crystal & symmetry & functional & mass per unit volume [g/cm3] & decomposition energy (negative if stable) [meV atom⁻¹] & cohesive energy per atom [eV atom⁻¹] \\
\hline
SrCo$_{4}$O$_{8}$ & R$\bar{3}$m & r2SCAN meta-GGA & 4.75 & 8 & 4.93 \\
Sr$_{23}$RhHf$_{4}$O$_{32}$ & Amm2 & r2SCAN meta-GGA & 5.39 & 70 & 5.78 \\